We ran GGA-PBEsol on Rh substituting for Al at the Σ3 (112)[1-10] symmetric tilt grain boundary in CsCl-type RhAl (one antisite atom per 0.87 nm²) (remark: not checked against measurements) and found that its segregation energy at the most stable site, relative to a substitutional site in bulk RhAl (negative = favorable segregation) is -0.91 eV. When S on the Al site at the coincidence interface between RhAl(110) and O-terminated α-quartz SiO₂(0001) (1 solute per 1.25 nm², 10:6 surface unit cell match, twist angle 0°, SiO₂ strain 0.9% and -1.1%) is calculated with GGA-PBEsol (remark: not checked against measurements; an idealized interface, with no sites tried inside the SiO2; the partner has distorted; a lower structure may exist; the solute relaxes over 1 Å off that site), the segregation energy at the most stable site, relative to a substitutional site in bulk RhAl (negative = favorable segregation) is -1.80 eV.